crystal  system  method  remark  result
bond cleavage in CH₂NH* to yield CH₂* and NH* on the Si-terminated HfSi(210) slab (bulk cell with b < c < a)  -  r2SCAN+rVV10//rev-vdW-DF2  not checked against measurements  reaction energy with each species adsorbed separately -1.19 eV
the reaction SiH3Cl* → SiH3* + Cl* on Si-terminated NbSi2(10-12) precovered with 5.2 I per nm²  1.53 nm² cell  optB88-vdW//rev-vdW-DF2  not checked against measurements; the layer rearranges into a higher form than its reference, and a lower one may exist; an adsorbed state may be short-lived  reaction energy with each species adsorbed separately -0.70 eV
clean InN(0001)-(2×2) surface with In adatoms  reaction Si2H6(g) → SiH3* + SiH3* (dissociative adsorption; SiH3 goes to the In adatom and SiH3 to the In rest atom) at an adatom and the nearest rest atom (bare In and bare In), 1.30 nm² surface cell  HSE06-D3(BJ)//r2SCAN+rVV10  not checked against measurements; its electronic state is in doubt  energy change on going from the separated reactants to the product -1.16 eV
Si(100)-(2×1), with one Cl on each dimer atom  etch step (*Si)SiCl3 + *Si-Cl → *Si-*Si + SiCl4(g), where the two that stay were already bonded before the step (SiCl4 leaving, with a neighbour's Cl; once the site has reacted with 2 Cl2; Ge in place of one of the site's Si neighbours), 1.18 nm² cell  rev-vdW-DF2//r2SCAN+rVV10  not checked against measurements; includes the strain of a crowded layer; other bonds change too  reaction energy to the adsorbed products, before desorption -1.21 eV
step RuCl* + H* → Ru* + HCl* on the Al/Ru-terminated RuAl(110) surface  -  optB88-vdW//rev-vdW-DF2  this method puts whole depositions too far uphill  reaction energy with each species adsorbed separately 1.90 eV
surface reaction CH₃CH* + O* ⟶ CH₃C* + OH* on the Ir(100) slab  -  r2SCAN+rVV10//rev-vdW-DF2  not checked against measurements  reaction energy with each species adsorbed separately -0.96 eV
Al–(Me-amd) bond cleavage in Al(Me-amd)I2* on Al-terminated NiAl(100), giving AlI₂* + Me-amd*  Me-amd: N,N'-dimethylacetamidinate  optB88-vdW//rev-vdW-DF2  this method puts whole depositions too far uphill; a bond is so stretched that an adsorbate may be little more than its pieces; an adsorbate has partly split  reaction energy with each species adsorbed separately 0.13 eV
reaction SiH2I2* → SiH2I* + I* on Si-terminated PtSi(011) (axes b < a < c) precovered with 6.3 I per nm²  surface cell area 1.58 nm²  r2SCAN+rVV10//rev-vdW-DF2  not checked against measurements; the surface itself rearranges  reaction energy with each species adsorbed separately 1.12 eV